We ran r²SCAN on a (001)-oriented Y3Cu4Ge4 surface in Immm (terminated by a half-occupied layer of Y over 2 Cu and, on the other side, terminated by a half-occupied layer of Y over YGe2) and found that its avg. surface energy γs is 1.50 J m-2 and its mean surface stress (fxx + fyy)/2 (tension positive) is 0.8 N/m.
We ran r²SCAN on a (010)-oriented Ti6NbZn5 surface in Cmmm (terminated by Ti2Zn2 over Ti2NbZn) and found that its direction-averaged surface stress (tensile positive) is 0.8 N/m.
When an arsenic-for-nitrogen substitution complexed with a tin-for-gallium substitution in wurtzite GaN is calculated with HSE, the μ_spin(q = +1) is 0 Bohr magnetons.
We ran r²SCAN on the neutral magnesium vacancy in Mg3Ir in P63/mmc (4f (1/3, 2/3, z) with z = 0.58, Mg-rich chemical potentials) and found that its formation energy E_f is 1.05 eV.
When the potassium vacancy in K2(OH)Br in P21/m (2e site (0.2, 0.25, 0.38)) is calculated with r²SCAN with HSE06 band edges (remark: further charges may be stable), the number of unpaired electrons in the 0 charge state is 1 and the number of unpaired electrons in the -1 charge state is 0.00.
We ran r²SCAN on AlSiP3 in Pnma and found that its smallest phosphorus–phosphorus separation d_min is 2.18 Å, its minimum Si–P interatomic distance is 2.24 Å and its minimum Al–P interatomic distance is 2.46 Å.
We ran r²SCAN+rVV10 with HSE06 band edges on an arsenic-for-selenium substitution in BiSe2 in C2/m (Wyckoff 4i, x = 0.39, y = 0, z = 0.93, growth conditions giving the defect its lowest formation energy) and found that its formation energy with the Fermi level at midgap is 1.13 eV.
We ran r²SCAN+U on the (001) surface of Ba2W3O10 in C2/m (ending in half a plane of O over WO2) and found that its surface relaxation Δz of the outer O atoms (relative to the slab center, outward positive) is 0.13 Å.